DFT results

PBEsol gives HfZr2TiO8 [P2, monoclinic] (P2-type order, 75% pairs of dissimilar atoms) a total energy with respect to the C222 configuration with 100% unlike-atom pairs of 0.419 meV per atom.